First-principles data

* h-boron nitride, complex of O substituting for N and C substituting for N, at the measured lattice, charge +1, spin 1/2, about Cs symmetry, nucleus: B with 1 N at 1.40 Å, 1 C at 1.49 Å and 1 O at 1.49 Å, 1.49 Å from the atom with the most spin: r2SCAN on HSE06 geometries (remark: in a test radical the isotropic part was over 25% off the all-electron value) ¹¹B isotropic HFCC -21.8 MHz, b(¹¹B) (A∥ = a + 2b) -2.75 MHz